Calculated properties

r²SCAN predicts that half-Heusler GePdZr (substrate: InAs(001)) has a lattice mismatch strain with the InAs(001) substrate at the best simple match of 0.40 %, a misfit strain for the best symmetry-preserving match to InAs(001) of 0.40 %, an in-plane strain for the best simple symmetry-conserving match to (001)-oriented InAs of 0.40 % and a minimal coincident interface area (MCIA) with InAs(001) at 2% tolerance of 19 Å².